Calculated properties

Calculations on N-covered Mo(111) surface (atomic N adlayer) (1.2 nm² surface supercell) with rev-vdW-DF2 (remark: the surface itself rearranges; at best metastable in rev-vdW-DF2) yield a work function (18.3 per nm²) of 6.50 eV and a mean Bader charge per adsorbate (18.3 per nm²) of -1.14 e.

Calculations on oxygen vacancy in amorphous In–Zn–O (In:Zn = 1:2) (156-atom supercell, sample 3, E_F at the CBM, referenced to ½O2) with HISS (remark: a learned potential made the glass; not checked against measurements) yield a formation energy at the most stable site (charge +2) of 2.20 eV and a formation energy at the most stable site (charge 0) of 1.99 eV.

With DFT (PBEsol), we obtain for GaAs [F-43m] (shear plane (111), shear direction [11-2], isotropic tension held at 2 GPa, remaining stresses relaxed, with the hydrostatically expanded crystal as the stress and strain reference) (remark: not checked against measurements; another distortion may set in much earlier) an ideal shear strength (first peak of the true stress) of 5.24 GPa and an engineering shear strain at the peak stress of 31.5 %.

Calculations on a Ga atom (bonded to 4 O; 3.81 Å from the defect) at interstitial H (charge -1; as H on metal; nearest metals Ga at 1.7 Å, Ga at 1.8 Å, Ga at 2.3 Å, Ga at 2.8 Å and In at 3.3 Å) in amorphous ternary oxide containing indium and gallium in a mole ratio of 1 to 5 with LAK on r2SCAN geometries (remark: such values missed their lab check; a learned potential made the glass; usually not the lowest form at this charge) yield a quadrupole coupling C_Q of ⁷¹Ga of -18.2 MHz.

Calculations on a Pt adatom on Ir(111) with r2SCAN+rVV10 (remark: this method missed its lab check on metal adatoms) yield an adsorption energy from the free atom (negative if bound) of -5.170 eV.

Calculations on the reaction MoO2Br2 → MoO2Br2(HO)* (in which the surface's Si-O bond parts, with what it took from the surface in brackets) on β-Si3N4(0001) slab carrying 6.0 OH and 6.0 NH surface groups per nm² (1.50 nm² surface unit cell) with r2SCAN+rVV10 (remark: this method missed its lab check on barriers; the slab has a lower form) yield an activation barrier (from the adsorbed state) of 1.60 eV and a transition-state energy (relative to the separated reactants) of 0.77 eV.

Calculations on the reaction Si-H* + HfCl4 → Si-HfCl3* + HCl on Si(100)-(2×1), with one H on each dimer atom (1.18 nm² cell) with r2SCAN+rVV10 yield a H-Cl distance at the transition state (a bond that the reaction forms) of 1.36 Å, a Hf-Si distance at the transition state (a bond that the reaction forms) of 2.75 Å, a Si-H distance at the transition state (a bond that the reaction breaks) of 2.24 Å and a lower bound on the transition state's imaginary frequency of 239 cm-1.

With RPBE//rev-vdW-DF2, we obtain for adsorbed cyclo-C(CHCH)CHCHCHCH on the (111) surface of rhodium (remark: the same calculation in rev-vdW-DF2 missed its lab check) a formation energy (against CH4(g) and H2(g)) of 8.30 eV.